Simulation summary

According to r2SCAN+rVV10, the band of the antisymmetric Si-H stretch of SiH3 bonded to Si (2 modes per cell) at the reacting site after the step Si2H6(g) → Si2H5* + H* (at the two atoms of one dimer (bare Si and bare Ge)) on otherwise H-covered Si(001)-2×1 (2.4 nm² cell) (remark: the product may have lower forms) has a harmonic wavenumber (intensity-weighted mean) of 2216 cm-1, an anharmonic wavenumber (Morse estimate) of 2139 cm-1 and a harmonic wavenumber with D in place of H of 1601 cm-1.
According to HSE06 at r2SCAN's lattice, a Li–C defect pair (Li_i–C_O) in alpha-quartz O2Si (charge -1, C1 symmetry, local vibrational mode: the only one, in a phonon gap) (remark: its lab check passed, but had no case like this) has a harmonic wavenumber of 1033 cm-1.